formula, space group, functional, result
IrNdGe, "Pnma, orthorhombic", r2SCAN, CIE 1976 lightness 73; CIELAB red-green coordinate a* 4; b* value -2; chroma (C*_ab) 5
CaNiPuS3, Cmcm, r2SCAN, S 3p-band center vs. E_F (occupied states) -3.94 eV
InCrF3, C2/m, r2SCAN+U+rVV10, bulk modulus B_0 30 GPa
Ta₂MnSe₆, "C2/m, monoclinic", r2SCAN+rVV10, slope of ln(magnetic moment) vs. ln(volume) 1.42; K 31.9 GPa